DFT results

Al(CH3CH(CH2)CH3)3 adsorbed on Al-terminated θ-CuAl2(001) precovered with 5.5 I per nm², 1.83 nm² cell | rev-vdW-DF2 (remark: this method missed its lab check on clean surfaces; it may split as it lands; an adsorbed state may be short-lived; the search may have missed a lower arrangement of the layer; it binds differently on the clean surface) | ΔE_ads relative to the clean surface (positive = weaker adsorption): 0.49 eV
SiH3N(CH3)2 adsorbed at 1.8 C6H6 nm⁻² precoverage on the Si-terminated tetragonal MoSi2(112) surface, 1.65 nm² cell | rev-vdW-DF2 (remark: this method missed its lab check on clean surfaces; an adsorbed state may be short-lived; the clean surface's cell may differ in width) | ΔE_ads relative to the clean surface (positive = weaker adsorption): 0.50 eV
HI adsorbed on a Ru(0001) slab already carrying 3.1 Me-amd per nm², 1.59 nm² cell, Me-amd: N,N'-dimethylacetamidinate | r2SCAN+rVV10//rev-vdW-DF2 (remark: the same calculation in rev-vdW-DF2 missed its lab check on clean surfaces; an adsorbed state may be short-lived; the clean surface's cell may differ in width; it binds differently on the clean surface) | ΔE_ads relative to the clean surface (positive = weaker adsorption): 0.54 eV
H2 adsorbed on Ir(211) precovered with 14.6 F per nm², 1.09 nm² cell | r2SCAN+rVV10//rev-vdW-DF2 (remark: the same calculation in rev-vdW-DF2 missed its lab check on clean surfaces; an adsorbed state may be short-lived; it may split as it lands; the layer has a lower arrangement that the search missed) | ΔE_ads relative to the clean surface (positive = weaker adsorption): 0.01 eV
Si3H8 adsorbed on Co/Si-terminated CoSi(100) precovered with 3.4 CO per nm², 1.17 nm² cell | rev-vdW-DF2 (remark: this method missed its lab check on clean surfaces; it may split as it lands; an adsorbate has partly split; an adsorbed state may be short-lived) | ΔE_ads relative to the clean surface (positive = weaker adsorption): 1.05 eV
Si3H8 adsorbed on a silicon-terminated C54 TiSi2(111) surface already carrying 3.7 N(CH3)2 per square nanometer, 1.36 nm² cell | RPBE//rev-vdW-DF2 (remark: the same calculation in rev-vdW-DF2 missed its lab check on clean surfaces; an adsorbed state may be short-lived; it may split as it lands; it binds differently on the clean surface) | ΔE_ads relative to the clean surface (positive = weaker adsorption): -0.18 eV
atomic H adsorbed on Al/Sc-terminated Al3Sc(111) precovered with 2.5 Me-amd per nm², 2.03 nm² cell, Me-amd: N,N'-dimethylacetamidinate | rev-vdW-DF2 (remark: this method missed its lab check on clean surfaces; the clean surface's cell may differ in width) | ΔE_ads relative to the clean surface (positive = weaker adsorption): 0.07 eV
TaI5 adsorbate on Al-terminated Al3Ta(110) bearing 5.7 I atoms nm⁻², 1.4 nm² cell | rev-vdW-DF2 (remark: this method missed its lab check on clean surfaces; an adsorbed state may be short-lived; it binds differently on the clean surface) | ΔE_ads relative to the clean surface (positive = weaker adsorption): 2.00 eV
H adatom on Si-terminated CoSi2(111) at an Si precoverage of 6.1 nm⁻², 1.49 nm² cell | RPBE//rev-vdW-DF2 (remark: the same calculation in rev-vdW-DF2 missed its lab check on clean surfaces; the surface itself rearranges; the clean surface's cell may differ in width) | ΔE_ads relative to the clean surface (positive = weaker adsorption): -0.16 eV
SiH2I adsorbate on Si-terminated Mo3Si(110) bearing 7.4 Br atoms nm⁻², 1.35 nm² cell | RPBE//rev-vdW-DF2 (remark: the same calculation in rev-vdW-DF2 missed its lab check on clean surfaces; the layer rearranges into a higher form than its reference, and a lower one may exist; an adsorbed state may be short-lived) | ΔE_ads relative to the clean surface (positive = weaker adsorption): 1.97 eV
WOF4 on Si-terminated tetragonal WSi2(112) with 14.5 preadsorbed F atoms per nm², 1.24 nm² cell | RPBE//rev-vdW-DF2 (remark: the same calculation in rev-vdW-DF2 missed its lab check on clean surfaces; the surface itself rearranges; the layer has a lower arrangement that the search missed; may include a further rebuilding of the surface; it binds differently on the clean surface) | ΔE_ads relative to the clean surface (positive = weaker adsorption): 0.18 eV
SiH3N(CH3)2 adsorbed on Ni-terminated δ-Ni2Si(100) (axes b < a < c) precovered with 22.9 Ni per nm², 1.05 nm² cell | rev-vdW-DF2 (remark: this method missed its lab check on clean surfaces; a pose with a barely broken bond is lower; an adsorbed state may be short-lived; it may split as it lands; the clean surface was searched harder than the layer) | ΔE_ads relative to the clean surface (positive = weaker adsorption): 0.21 eV
AlH(CH3) adsorbed on Al/Ni-terminated NiAl(110) precovered with 3.0 Me-amd per nm², 1.64 nm² cell, Me-amd: N,N'-dimethylacetamidinate | r2SCAN+rVV10//rev-vdW-DF2 (remark: the same calculation in rev-vdW-DF2 missed its lab check on clean surfaces; the clean surface's cell may differ in width) | ΔE_ads relative to the clean surface (positive = weaker adsorption): 0.02 eV
Mo(C6H6)(CO)3 adsorbed on Mo(110) precovered with 11.4 H per nm², 1.75 nm² cell | rev-vdW-DF2 (remark: this method missed its lab check on clean surfaces; it may split as it lands) | ΔE_ads relative to the clean surface (positive = weaker adsorption): 0.79 eV
Rh(C2H4)2(acac) adsorbed on the (111) facet of rhodium precovered with 15.9 Zn per square nanometre, 1.57 nm² cell, acac: acetylacetonate | rev-vdW-DF2 (remark: this method missed its lab check on clean surfaces; it may split as it lands; it binds differently on the clean surface) | ΔE_ads relative to the clean surface (positive = weaker adsorption): 1.67 eV
AlH(CH3)2 adsorbed on Al-terminated RuAl(100) precovered with 1.9 dmbd per nm², 1.61 nm² cell, dmbd: 2,3-dimethylbutadiene | r2SCAN+rVV10//rev-vdW-DF2 (remark: the same calculation in rev-vdW-DF2 missed its lab check on clean surfaces; the clean surface's cell may differ in width) | ΔE_ads relative to the clean surface (positive = weaker adsorption): 0.22 eV
SiH2Cl2 adsorbate on Si-terminated NbSi2(10-12) bearing 16.3 F atoms nm⁻², 1.53 nm² cell | RPBE//rev-vdW-DF2 (remark: the same calculation in rev-vdW-DF2 missed its lab check on clean surfaces; the surface itself rearranges; the layer rearranges into a lower form than its reference; it may split as it lands; an adsorbed state may be short-lived; may include a further rebuilding of the surface; it binds differently on the clean surface) | ΔE_ads relative to the clean surface (positive = weaker adsorption): 0.29 eV
CH3C(C)NC(ads) on (Al,Co)-terminated CoAl(110) with preadsorbed Al (14.3 nm⁻²), 0.91 nm² cell | optB88-vdW//rev-vdW-DF2 (remark: the same calculation in rev-vdW-DF2 missed its lab check on clean surfaces; the program warned about an electronic state) | ΔE_ads relative to the clean surface (positive = weaker adsorption): 0.45 eV
SiHCl2 adsorbed on Si-terminated MnP-type RhSi(011) (axes b < a < c) precovered with 12.6 Si per nm², 1.58 nm² cell | RPBE//rev-vdW-DF2 (remark: the same calculation in rev-vdW-DF2 missed its lab check on clean surfaces; an adsorbed state may be short-lived; the search may have missed a lower arrangement of the layer) | ΔE_ads relative to the clean surface (positive = weaker adsorption): 0.38 eV
adsorbed SiH2I2 on the Ni/Si-terminated (111) surface of NiSi at a cyclopentadienyl precoverage of 1.9 nm⁻², 1.54 nm² cell | rev-vdW-DF2 (remark: this method missed its lab check on clean surfaces; an adsorbed state may be short-lived; the clean surface's cell may differ in width; it binds differently on the clean surface) | ΔE_ads relative to the clean surface (positive = weaker adsorption): 0.06 eV
SiH2I2 adsorbed on Si-terminated PtSi(011) (axes b < a < c) precovered with 5.1 F per nm², 1.58 nm² cell | rev-vdW-DF2 (remark: this method missed its lab check on clean surfaces; it may split as it lands; it binds differently on the clean surface) | ΔE_ads relative to the clean surface (positive = weaker adsorption): 0.13 eV